Computed values

According to r2SCAN + SOC, CuZn2GaTe4 [I-42m] has a spin-orbit split-off energy of 0.62 eV, a spin splitting of the valence band of 1 meV, a valence-band spin-splitting coefficient α of 0.07 eV Å and a spin splitting of the conduction band of 0.00 meV.